adsorbed Al(CH3)F2 on Al-terminated NiAl(100); detailed balance with unit sticking on rev-vdW-DF2 (remark: this method missed its lab check on binding energies); log10 of the desorption rate constant in s⁻¹ (200 °C): -9.0; log10 of the desorption rate constant in s⁻¹ (300 °C): -4.5; log10 of the desorption rate constant in s⁻¹ (400 °C): -1.3
CH3NH2 adsorbed on Al-terminated Ni2Al3(10-11); detailed balance with unit sticking on r2SCAN+rVV10//rev-vdW-DF2 (remark: the same calculation in rev-vdW-DF2 missed its lab check on binding energies); log10 of the desorption rate constant in s⁻¹ (200 °C): 2.4; log10 of the desorption rate constant in s⁻¹ (300 °C): 4.8; log10 of the desorption rate constant in s⁻¹ (400 °C): 6.4
Al(C2H5)I2 adsorbate on Al/Cu-terminated η2-CuAl(001) slab (axes b < c < a); detailed balance with unit sticking on rev-vdW-DF2 (remark: this method missed its lab check on binding energies); log10 of the desorption rate constant in s⁻¹ (200 °C): -6.1; log10 of the desorption rate constant in s⁻¹ (300 °C): -2.0; log10 of the desorption rate constant in s⁻¹ (400 °C): 0.9